PBEsol gives Mg in the core of the Σ13 (510)[001] STGB in FCC Al (areal solute density 0.82 atoms/nm²) (remark: the same calculation in r2SCAN missed its lab check) a solute segregation energy from its most stable site in bulk Al to the most favourable segregation site (negative for exothermic segregation) of -0.54 eV.